gaseous Cr(CO)4(NH3), name: amminetetracarbonylchromium / ωB97X-D3(BJ) / distance from the Cr centre to the nearest ligand C atom 1.829 Å / longest center-to-ligand Cr–C distance 1.901 Å / interatomic distance d(Cr-N) 2.176 Å / smallest C–Cr–C valence angle 88 ° / max. bond angle C-Cr-C 173 ° / min ∠C-Cr-N 93 °